First-principles data

compound & case & theory & Ga–H–Al bond angle [°] \\
\hline
corundum (Al$_2$O$_3$) & Ga–H defect pair (Ga$_{\mathrm{Al}}$–H$_{\mathrm{i}}$), charge -1, C3 symmetry, atom: the defect's H, with 1 Ga and 1 Al as neighbours & r²SCAN & 180 \\